| compound | case | functional | remark | activation energy (E_a) relative to the adsorbed reactant state [eV] | change in apparent activation energy relative to the clean surface, both measured from the gas phase [eV] |
|---|---|---|---|---|---|
| reaction MoHCp(CO)3* → MoHCp(CO)2* + CO* on Mo(110) precovered with 9.1 CO per nm² | cell cross-section 1.75 nm^2 | RPBE//rev-vdW-DF2 | the saddle has no imaginary mode on a rigid slab | 0.20 | 2.49 |